Simulation summary

Sr3In2Ge3O12 (Ia-3d) was studied in HSE06, where its calculated E<sub>gap</sub> equals 4.52 eV.

Sn(SO4)2 (P21/c) was studied in HSE06, where its calculated E<sub>gap</sub> equals 4.40 eV.

Ca<sub>5</sub>GaSb<sub>12</sub>Zn<sub>12</sub> (P-31m) was studied in HSEsol, where its calculated E<sub>gap</sub> equals 0.00 eV.

Within r²SCAN, zirconium monotelluride (P4/nmm) is found to have a calculated E<sub>gap</sub> of 0.00 eV.

Within HSE06, Br<sub>3</sub>PtS<sub>4</sub>SbZr (P-1) is found to have a calculated E<sub>gap</sub> of 1.92 eV.

Within DD-r2SCANH with spin-orbit coupling, MgSnI4 (Imma) is found to have a calculated E<sub>gap</sub> of 3.27 eV.

Within r2SCAN+rVV10, As<sub>2</sub>GaLi<sub>5</sub>S (I-4m2) is found to have a calculated E<sub>gap</sub> of 1.41 eV.

Ca<sub>5</sub>O<sub>8</sub>Pb<sub>2</sub> (Immm) was studied in HSE06, where its calculated E<sub>gap</sub> equals 2.17 eV.

BrGe<sub>16</sub>MoSi<sub>31</sub>Sn<sub>15</sub> (P1) was studied in HSE06, where its calculated E<sub>gap</sub> equals 0.61 eV.

Ag<sub>15</sub>BGaN<sub>32</sub>P<sub>15</sub> (I-4) was studied in r2SCANh, where its calculated E<sub>gap</sub> equals 2.26 eV.

Within r2SCAN+rVV10, LaTa3W3MoS14 (P-6) is found to have a calculated E<sub>gap</sub> of 1.12 eV.

C<sub>8</sub>Sn<sub>3</sub>Zr<sub>9</sub> (R-3m) was studied in r²SCAN, where its calculated E<sub>gap</sub> equals 0.00 eV.